Computed values

Task: estimate the rVV10 result for a two-dimensional crystal of SnZnS2 in P6_3mc, hexagonal (2 monolayers) (remark: doubtful).
Answer: work function 3.4 eV

Task: estimate the PET-OMat-S (machine-learned potential) result for HfVAu4 in P4/mmm, tetragonal.
Answer: volume 18 Å³/atom

Task: estimate the DFT (PBEsol) result for a sheet of Hf2TiSe2Te4.
Answer: work function 5.0 eV

Task: estimate the r2SCAN meta-GGA result for Cu3Pt2Ag4 in Fmm2, orthorhombic.
Answer: volume 15 Å³/atom

Task: estimate the DFT (PBEsol) result for Gd substituting for In (site 2 of 2) in bixbyite In2O3 in Ia-3 (1 in 16).
Answer: substitution energy -4.3 eV

Task: estimate the vdW-DF3-opt2 result for Sc3RhAu2 in P4/mmm, tetragonal (remark: doubtful: it includes the strain energy of another functional's geometry).
Answer: formation energy -0.9 eV/atom

Task: estimate the HSE06 hybrid DFT result for the Mg4Cu2Zn(0001) surface in R-3m, rhombohedral (slab thickness = 7.0 Å) (remark: doubtful).
Answer: density of states within about 0.2 eV of the Fermi level 0.330 states/eV per atom

Task: estimate the DFT (PBEsol) result for the LiNi2Si(1 1 0) surface in Fm-3m, cubic (slab thickness = 9.7 Å).
Answer: work function 4.1 eV

Task: estimate the DFT (PBEsol) result for the TmMn2Ge2(1 0 0) surface in I4/mmm, tetragonal (slab thickness = 3.9 Å).
Answer: magnetic moment 1.5 μB/atom

Q: What does DFT (PBEsol) give for a slab model of the (110) surface of RuPtNi2Al2 (roughly 8 angstroms thick)?
A: The lattice constant a is 3.944 Å, the lattice constant b is 9.672 Å, the mean distance to the nearest neighbour is 2.445 Å and the height between the outermost atoms is 6.299 Å.

Task: estimate the EV93 result for Ir2Ni in Immm, orthorhombic.
Answer: density of states within about 0.2 eV of the Fermi level 1.136 states/eV per atom and mean Fermi velocity 3.556 10⁵ m/s

Q: What does HSE06 hybrid DFT give for Ba2Ag6As5 in I4/mmm, tetragonal?
A: The density of states within about 0.4 eV of the Fermi level is 0.179 states/eV per atom.